Calculated properties

compound	space group	case	method	remark	surface energy [J/m2]
(100)-oriented tetragonal Hf2In4Ga surface	No. 127	thickness t = 15.0 Å	OFR2	doubtful: it includes the strain energy of another functional's geometry	1.39
(010)-oriented monoclinic In2AlP3 surface	No. 8	thickness t = 18.3 Å	PET-OMat-S+D3(BJ) (machine-learned potential)	-	0.94